Calculated properties

[r2SCAN molecular dynamics] bare Pt(111) surface, one impact of a neutral 6.8 eV Xe atom, 45° off-normal incidence, aimed along a line 0.94 Å from one top-layer Pt atom and 1.90 Å from another, substrate temperature 0 K, depths relative to the highest substrate atom, negative above it (remark: one trajectory, not a mean): depth of the projectile at t = 1.3 fs = -4.24 Å, depth of the projectile at t = 24 fs = -3.72 Å, depth of the projectile at t = 44.4 fs = -3.26 Å, depth of the projectile at t = 64.8 fs = -2.80 Å, depth of the projectile at t = 85.7 fs = -2.35 Å, depth of the projectile at t = 103.9 fs = -2.06 Å
[r2SCAN molecular dynamics] bare W(100), one impact of a neutral 15 eV He atom, incident along the normal, on a line that passes 1.16 Å from W at the top and 1.63 Å from W at the top, slab at 0 K, depths below the host's highest atom, negative above it (remark: one trajectory, not a mean): depth of the projectile at t = 58.7 fs = -3.40 Å